DFT results

According to r2SCAN+rVV10, hexagonal InPbSb [P63mc] has a D(E) averaged from about 0.2 eV below to about 0.2 eV above EF of 0.357 states/eV per atom. At the r2SCAN level, SrMgGe4 [P6/mmm] (remark: doubtful) shows a D(E) averaged from about 0.2 eV below to about 0.2 eV above EF of 0.346 states/eV per atom. According to AM05, hexagonal MgVN2 [P63/mmc] (with the lattice vectors of MgMoN2) has a D(E) averaged from about 0.2 eV below to about 0.2 eV above EF of 0.427 states/eV per atom, a degree of spin polarisation around EF of -35.96 % and a largest local magnetic moment (spin contribution) of 0.585 Bohr magnetons. At the rMGGAC level, 2H-NbS2 [P63/mmc] (-1% uniaxial strain along [11-20]) shows a D(E) averaged from about 0.2 eV below to about 0.2 eV above EF of 0.879 states/eV per atom. At the PBEsol level, orthorhombic Nb5Ir [Cmmm] (at a pressure of 4 GPa) shows a D(E) averaged from about 0.2 eV below to about 0.2 eV above EF of 0.579 states/eV per atom. At the r2SCAN+rVV10 level, SnHfMoSe6 [P3m1] shows a D(E) averaged from about 0.2 eV below to about 0.2 eV above EF of 0.204 states/eV per atom. According to HSE03+SOC, monoclinic SnSTe [P2/m] has a D(E) averaged from about 0.2 eV below to about 0.2 eV above EF of 0.115 states/eV per atom. According to LDA, orthorhombic Ir2InB [Cmcm] (uniaxial [010] strain of +1%) (remark: doubtful: the average over energy may be far from the value at the Fermi level itself, and can even change the other way) has a D(E) averaged from about 0.2 eV below to about 0.2 eV above EF of 0.322 states/eV per atom. At the PBEsol level, YRuPO [P4/nmm] (-0.5% biaxial strain in the (001) plane) shows a D(E) averaged from about 0.2 eV below to about 0.2 eV above EF of 0.312 states/eV per atom, an E_strain of 0.616 meV per atom and an average in-plane stress (tensile positive) of -1.283 GPa. According to BEEF-vdW, TiNb3Ga4 [Pmm2] (+3% biaxial strain in the (001) plane) has a D(E) averaged from about 0.2 eV below to about 0.2 eV above EF of 0.483 states/eV per atom. According to LDA, tetragonal Ti2Cr [I4/mmm] (ε_biax = -1.5% in the (001) plane) has a D(E) averaged from about 0.2 eV below to about 0.2 eV above EF of 1.710 states/eV per atom, an average vF of 2.528 10⁵ m/s, an E_strain of 6.092 meV per atom and an average in-plane stress (tensile positive) of -3.931 GPa. According to r2SCAN+rVV10, trigonal Sn2ZrSe5Te [P3m1] has a D(E) averaged from about 0.2 eV below to about 0.2 eV above EF of 0.133 states/eV per atom. At the PBEsol+D3 level, tetragonal Au2SnSb [P4/mmm] (uniaxial [110] strain of -1.6%) shows a D(E) averaged from about 0.2 eV below to about 0.2 eV above EF of 0.442 states/eV per atom and an average vF of 11.51 10⁵ m/s. According to PBEsol, tetragonal Mn2Pd5Cu [I4/mmm] has a D(E) averaged from about 0.2 eV below to about 0.2 eV above EF of 0.750 states/eV per atom, a degree of spin polarisation around EF of 13.17 % and a largest local magnetic moment (spin contribution) of 3.792 Bohr magnetons. According to PBEsol, tetragonal AuInSn4 [I-4m2] (with the lattice vectors of AuAgSn4) has a D(E) averaged from about 0.2 eV below to about 0.2 eV above EF of 0.512 states/eV per atom. According to MS0, Hf2CrMn3 [R-3m] (remark: doubtful) has a D(E) averaged from about 0.2 eV below to about 0.2 eV above EF of 0.659 states/eV per atom, a degree of spin polarisation around EF of 4.04 % and a largest local magnetic moment (spin contribution) of 1.973 Bohr magnetons. According to r2SCAN, Rh5GaP [P4/mmm] has a D(E) averaged from about 0.2 eV below to about 0.2 eV above EF of 0.683 states/eV per atom, a G_Hill of 87.65 GPa, a polycrystalline Young's modulus (Hill) of 234.1 GPa, a c11 of 325.5 GPa, a c12 of 187.6 GPa and a c13 of 195.0 GPa. At the HSE06 level, Ta2N [P-31m] (+1.5% biaxial strain in the (0001) plane) shows a D(E) averaged from about 0.2 eV below to about 0.2 eV above EF of 0.261 states/eV per atom, an E_strain of 10.03 meV per atom and an average in-plane stress (tensile positive) of 8.071 GPa. According to revTPSS, TaPd7 [Fm-3m] has a D(E) averaged from about 0.2 eV below to about 0.2 eV above EF of 0.838 states/eV per atom. At the r2SCAN level, monoclinic MnTi2S4 [C2/m] (at a pressure of 2 GPa) shows a D(E) averaged from about 0.2 eV below to about 0.2 eV above EF of 0.345 states/eV per atom, a degree of spin polarisation around EF of -37.18 % and a largest local magnetic moment (spin contribution) of 3.497 Bohr magnetons. According to r2SCAN+D3(BJ), monoclinic Sn3Se5Te [Cm] (with the lattice vectors of Mo3Se5Te) has a D(E) averaged from about 0.2 eV below to about 0.2 eV above EF of 0.425 states/eV per atom. At the AM05 level, trigonal CdSe [P3121] shows a D(E) averaged from about 0.2 eV below to about 0.2 eV above EF of 0.008 states/eV per atom. At the PBEsol level, Fe4Co3Mn [Pmmm] (on the lattice of Fe4Pt3Mn) shows a D(E) averaged from about 0.2 eV below to about 0.2 eV above EF of 1.296 states/eV per atom, a degree of spin polarisation around EF of -69.78 % and a largest local magnetic moment (spin contribution) of 3.380 Bohr magnetons. At the PBEsol level, rhombohedral Ta7Mo [R-3m] shows a D(E) averaged from about 0.2 eV below to about 0.2 eV above EF of 1.111 states/eV per atom.